DFT results

An O atom (bonded to 1 In and 3 Zn at 1.93 to 2.23 Å) in amorphous In-Ga-Zn oxide (In:Ga:Zn = 2:1:2) (defect-free, quenched sample 7) was studied in r2SCAN with semicore states (remark: such values missed their lab check; a learned potential made the glass), where its ¹⁷O quadrupolar coupling constant C_Q equals -1.69 MHz.
S on C's site next to vanadium (V, which isn't a vacancy) on Si's site in 4H-SiC (P63mc) (4H polytype, charge 0, Cs but nearly C3v symmetry, atom: the defect's S, with 3 Si and 1 V as neighbours) was studied in RPBE at r2SCAN's lattice, where its highest local vibrational mode (LVM) frequency with only this atom allowed to move equals 396 cm^-1.